Calculated properties

r²SCAN+rVV10 run on α-cristobalite SiO2(101) with 4.9 single silanols per nm², band of the antisymmetric Ge-O stretch of OH bonded to Ge (one mode per cell) at the reacting site before the step Ge-O-H* + HfCl4 → Ge-O-HfCl3* + HCl (earlier: GeCl4 binds at O-H and loses Cl as HCl, then H2O replaces the grafted group's Cl with OH, releasing HCl (three times)), 1.6 nm² cell (remark: not checked against measurements) finished: infrared intensity (per cell, field normal to the surface) = 81 km/mol